Simulation summary

Mo1 Se2 [C2/m], at 1.5 GPa; LDA; volume per atom: 19.1 A^3/atom